| crystal | space group | system | functional | result |
|---|---|---|---|---|
| La(H2PO2)3·H2O | P-1 | (010) slab, top layer half a layer of H, then O | r2SCAN+rVV10 | height of occupied surface states above the valence-band maximum (VBM) 0.56 eV; mean in-plane tensile surface stress 0.1 N/m |
| L21 AlTiZr2 | - | (110) slab, top layer AlTiZr2, then AlTiZr2 | DFT-r2SCAN | out-of-plane displacement of outer titanium atoms (positive away from the slab centre) -0.15 angstrom; out-of-plane displacement of outer aluminum atoms (positive away from the slab centre) -0.13 angstrom; out-of-plane displacement of outer zirconium atoms (positive away from the slab centre) -0.03 angstrom |
| In4CuEu | Cmcm | (001) slab, top layer half a layer of EuCuIn, then In | DFT-r2SCAN | surface formation energy 0.85 J m-2 |
| calcium magnesium silicide | Pnma | magnesium on the calcium site, in the growth limit that most favours this defect | r2SCAN with HSE06 band edges | E_f(q = 0, E_F = E_VBM) 0.33 eV |